ZrSiGe2 [P3m1] by PET-OMAD-S (machine-learned potential) → cell volume per atom 23.9 Å3/atom
PdRh3 [Pm-3m] by PET-OMat-S (machine-learned potential) → aggregate compressional wave velocity VP 5.460 km/s, transverse acoustic velocity vT in polycrystalline form 2.935 km/s, Debye temperature (elastic) 401.7 K
InAl2GaS6 [R3], +3.6% biaxial strain in the (11-20) plane, other dimensions held by DFT-LDA → hole effective mass mh* harmonically averaged over directions 0.617 m₀, E(ε) − E(0) 29.27 meV atom⁻¹, half-trace of the in-plane stress tensor (compression negative) 6.845 GPa
Ruddlesden-Popper O4Sr2Zr [No. 139], -0.5% uniaxial strain along [110] by SevenNet-l3i5 (machine-learned potential) → cell volume per atom 16.0 Å3/atom
GeO2Sn [No. 36] by HSE06@PBE → calculated band-gap energy 2.30 eV
Sc5Sn3 [No. 193] by MS2 → near-Fermi-level density of states (DOS, window half-width ≈ 0.4 eV) 0.665 states/eV per atom
C5Ta4 [No. 87] by SevenNet-l3i5 (machine-learned potential) (remark: without LO-TO splitting) → highest optical phonon frequency at Γ 689 cm^-1
rock-salt TiN [Fm-3m], -3% biaxial strain in the (001) plane by DFT-LDA → lowest zone-center optical phonon frequency (negative if imaginary) 509.1 cm^-1